orthorhombic SrCaSn<sub>2</sub>O<sub>6</sub> (Pmn2<sub>1</sub>); SevenNet-0 (machine-learned potential); lowest zone-center optical phonon frequency (negative if imaginary): 87.97 cm^-1
rhombohedral ordered Ta<sub>0.2</sub>Nb<sub>0.8</sub>N (R-3m), under 1.5 GPa pressure; DFT (LDA); calculated E<sub>g</sub>: 0.00 eV
Ta3VCo2 (Fmm2), +0.5% uniaxial strain along [001]; DFT-PBEsol; atomic volume: 14.4 Å3/atom
Rb2MgMnF6 (Fm-3m), spins alternating (111) planes; r2SCAN-L; maximum spin magnetic moment on a single atom: 4.608 Bohr magnetons
Zr2IrNi3Si4 (P-4m2), -0.5% biaxial strain in the (001) plane; MN15-L; N(E) within ~0.2 eV of E<sub>F</sub>: 0.387 states/eV per atom
monoclinic C<sub>2</sub>I<sub>4</sub>O<sub>2</sub>Pt<sub>2</sub> (C2/c), biaxially strained by -0.75% in the (001) plane; optB88-vdW; calculated minimum direct band gap: 1.562 eV
Zr2PdMn3Al2 (P3m1), -0.8% biaxial strain in the (10-10) plane; DFT-PBEsol; N(E) within ~0.2 eV of E<sub>F</sub>: 1.052 states/eV per atom; spin polarization P close to the Fermi level: -26.90 %; maximum spin magnetic moment on a single atom: 2.844 Bohr magnetons; strain energy per atom: 1.027 meV per atom; half-trace of the in-plane stress tensor (compression negative): -1.284 GPa
hexagonal U<sub>2</sub>Zr (P6/mmm); DFT (r2SCAN); N(E) within ~0.2 eV of E<sub>F</sub>: 1.795 states/eV per atom; average Fermi velocity: 2.191 10⁵ m/s
rhombohedral Ca<sub>4</sub>Ir<sub>4</sub>Si<sub>3</sub>Ge (R3); v2-sregTM; N(E) within ~0.4 eV of E<sub>F</sub>: 0.568 states/eV per atom
tetragonal Mg<sub>3</sub>Y<sub>4</sub>Ga (P4/mmm); DFT-PBEsol; atomic volume: 25.3 Å3/atom
KBrF6 (R-3m); DFT-PBEsol; E<sub>f</sub>: -1.55 eV per atom
tetragonal Cs<sub>3</sub>SO<sub>4</sub>F (I4/mcm); DFT (r2SCAN); atomic volume: 21.3 Å3/atom
monoclinic ordered Tl<sub>2</sub>S<sub>0.5</sub>Se<sub>0.5</sub> (C2/m), biaxially strained by -1.6% in the (010) plane; hybrid DFT (HSE06); calculated E<sub>g</sub>: 0.00 eV
tetragonal SrMnCdP (P4/nmm); DFT-PBEsol (remark: without LO-TO splitting); top zone-centre optical mode: 361 cm^-1
orthorhombic In<sub>3</sub>AlNP<sub>3</sub> (Amm2); GFN1-xTB (tight binding); atomic volume: 22.5 Å3/atom
D022 trinickel aluminide; DFT (r2SCAN); C33: 225.0 GPa; C44: 141.5 GPa; Poisson's ratio (Hill): 0.337; polycrystalline longitudinal sound velocity: 6.260 km/s; transverse wave speed c<sub>T</sub> in a polycrystalline solid: 3.106 km/s; Debye temperature (elastic): 466.6 K; vs lab value: Ni3Al (Pm-3m): Poisson's ratio 0.305 (polycrystal, 298 K), Debye temperature 360 K (X-ray diffraction)